Computed values

harmonic transition-state theory on RPBE//rev-vdW-DF2 predicts that the reaction SiH(CH3)3* → SiH(CH3)2* + CH3* on Mo(110) precovered with 7.1 CH3 per nm² (1.12 nm² cell) (remark: the layer rearranges into a higher form than its reference, and a lower one may exist; only an estimate, as no saddle converged; may be too fast, as any rise to the separated fragments isn't counted) has a log10 of the reaction probability per collision from the gas (300 °C, if the layer doesn't block it) of -39.4. harmonic transition-state theory on optB88-vdW//rev-vdW-DF2 predicts that the reaction CoCp(CO)2* → Co(cyclo[CCHCHCHCH])(CO)2* + H* on Co/Si-terminated CoSi(100) precovered with 1.9 (Cp) per nm² (slab cell with a surface area of 1.56 nm²) (remark: the same calculation in rev-vdW-DF2 missed its lab check on clean surfaces' barriers; may be too fast, as any rise to the separated fragments isn't counted) has a log10 of the reaction probability per collision from the gas (300 °C, if the layer doesn't block it) of 0.0. harmonic transition-state theory on r²SCAN+rVV10//rev-vdW-DF2 gives the reaction Rh(acac)(CO)2* → Rh(CH3C(O)CHC(CH2)O)(CO)2* + H* on Rh(211) precovered with 1.7 acac per nm² (1.78 nm² cell, acac: acetylacetonate) (remark: the same calculation in rev-vdW-DF2 missed its lab check on clean surfaces' barriers; any barrier to entering the layer is left out; the slab's lower magnetic state isn't used; may be too fast, as any rise to the separated fragments isn't counted) a log10 of the reaction probability per collision from the gas (300 °C, if the layer doesn't block it) of 0.0. harmonic transition-state theory on r²SCAN+rVV10//rev-vdW-DF2 predicts that the elementary step HCOOH* → CHOH* + O* on the Ru(0001) surface precovered by 1.3 chd nm⁻² (1.59 nm² cell, chd: 1,3-cyclohexadiene) (remark: the same calculation in rev-vdW-DF2 missed its lab check on clean surfaces' barriers; the search may have missed a lower arrangement of the layer; any barrier to entering the layer is left out) has a log10 of the reaction probability per collision from the gas (300 °C, if the layer doesn't block it) of -2.2. harmonic transition-state theory on r²SCAN+rVV10//rev-vdW-DF2 gives the HCHO* → CH2* + O* step on an Ir(111) slab with 2.5 Me-amd per nm² already adsorbed (1.61 nm² cell, Me-amd: N,N'-dimethylacetamidinate) (remark: the same calculation in rev-vdW-DF2 missed its lab check on clean surfaces' barriers; any barrier to entering the layer is left out) a log10 of the reaction probability per collision from the gas (300 °C, if the layer doesn't block it) of -2.6. harmonic transition-state theory on r²SCAN+rVV10//rev-vdW-DF2 gives WOF4(a) → WOF3(a) + F(a) on Si-terminated t-WSi2(112) predosed to a coverage of 12.1 O atoms/nm² (slab cell with a surface area of 1.24 nm²) (remark: the same calculation in rev-vdW-DF2 missed its lab check on clean surfaces' barriers; the barrier may be too high, as the path starts above the reactants' lowest state; the surface itself rearranges; the layer rearranges into a higher form than its reference, and a lower one may exist; may include a further rebuilding of the surface; DFT didn't follow the whole path; an earlier saddle may be higher) a log10 of the reaction probability per collision from the gas (300 °C, if the layer doesn't block it) of 0.0. harmonic transition-state theory on r²SCAN+rVV10//rev-vdW-DF2 gives the reaction Cu(P(CH3)3)(acac)* → Cu(CH3C(O)CHC(CH2)O)(P(CH3)3)* + H* on Al-terminated θ-CuAl2(001) precovered with 2.7 CH3CH(CH2)CH3 per nm² (1.83 nm² cell, acac: acetylacetonate) (remark: the same calculation in rev-vdW-DF2 missed its lab check on clean surfaces' barriers; the surface itself rearranges; the layer rearranges into a higher form than its reference, and a lower one may exist; the search may have missed a lower arrangement of the layer; may be too fast, as any rise to the separated fragments isn't counted) a log10 of the reaction probability per collision from the gas (300 °C, if the layer doesn't block it) of 0.0. harmonic transition-state theory on optB88-vdW//rev-vdW-DF2 predicts that the reaction SiH2I2* → SiH2I* + I* on Si-terminated NiSi2(111) precovered with 5.2 CH2CHCH2 per nm² (1.15 nm² cell) (remark: the same calculation in rev-vdW-DF2 missed its lab check on clean surfaces' barriers; the layer has a lower arrangement that the search missed; the barrier may be too high, as the path starts above the reactants' lowest state; the surface itself rearranges; the layer rearranges into a higher form than its reference, and a lower one may exist; the search may have missed a lower arrangement of the layer; only an estimate, as no saddle converged) has a log10 of the reaction probability per collision from the gas (300 °C, if the layer doesn't block it) of -14.1. harmonic transition-state theory on RPBE//rev-vdW-DF2 predicts that the reaction SiHCl3* → SiHCl2* + Cl* on Si-terminated Mo3Si(110) precovered with 8.9 Cl per nm² (1.35 nm² cell) (remark: the saddle has no imaginary mode on a rigid slab; the surface itself rearranges; the layer rearranges into a higher form than its reference, and a lower one may exist; DFT didn't follow the whole path; the saddle is mainly another motion than the bond's breaking) has a log10 of the reaction probability per collision from the gas (300 °C, if the layer doesn't block it) of -49.4. harmonic transition-state theory on r²SCAN+rVV10//rev-vdW-DF2 gives the reaction Rh(CH2CHCH2)(CO)2* → Rh(CO)2* + CH2CHCH2* on Si-terminated MnP-type RhSi(011) (axes b < a < c) precovered with 7.6 CH3 per nm² (slab cell with a surface area of 1.58 nm²) (remark: the same calculation in rev-vdW-DF2 missed its lab check on clean surfaces' barriers; the saddle has no imaginary mode on a rigid slab; the layer rearranges into a higher form than its reference, and a lower one may exist; the search may have missed a lower arrangement of the layer; may be too fast, as any rise to the separated fragments isn't counted) a log10 of the reaction probability per collision from the gas (300 °C, if the layer doesn't block it) of -1.2. harmonic transition-state theory on rev-vdW-DF2 predicts that the reaction Ni(iPr-dad)2* → Ni(CH3CH(CH3)NCHCHNC(CH3)CH3)(iPr-dad)* + H* on Ni/Si-terminated NiSi(111) precovered with 1.3 N(CH3)2 per nm² (1.54 nm² cell, iPr-dad: 1,4-diisopropyl-1,4-diazabutadiene) (remark: this method missed its lab check on clean surfaces' barriers; any barrier to entering the layer is left out; may be too fast, as any rise to the separated fragments isn't counted) has a log10 of the reaction probability per collision from the gas (300 °C, if the layer doesn't block it) of 0.0. harmonic transition-state theory on optB88-vdW//rev-vdW-DF2 predicts that the reaction AlH2(iPr-amd)* → AlH2* + iPr-amd* on Al/Co-terminated CoAl(110) (iPr-amd: N,N'-diisopropylacetamidinate) (remark: the same calculation in rev-vdW-DF2 missed its lab check on barriers; only an estimate, as no saddle converged; further bonds break past the saddle) has a log10 of the reaction probability per collision from the gas (300 °C) of -1.1. harmonic transition-state theory on RPBE//rev-vdW-DF2 gives the reaction Ru(EtCp)2* → Ru(cyclo[C(CHCH3)CHCHCHCH])(EtCp)* + H* on Al-terminated RuAl(100) precovered with 2.5 CH3 per nm² (slab cell with a surface area of 1.61 nm²) (remark: any barrier to entering the layer is left out; may be too fast, as any rise to the separated fragments isn't counted) a log10 of the reaction probability per collision from the gas (300 °C, if the layer doesn't block it) of -21.3. harmonic transition-state theory on RPBE//rev-vdW-DF2 predicts that the reaction AlH3(N(CH3)3)* → AlH2(N(CH3)3)* + H* on Al-terminated Al3Ti(110) precovered with 6.4 I per nm² (1.4 nm² cell) (remark: the layer has a lower arrangement that the search missed; any barrier to entering the layer is left out; may be too fast, as any rise to the separated fragments isn't counted) has a log10 of the reaction probability per collision from the gas (300 °C, if the layer doesn't block it) of -8.8.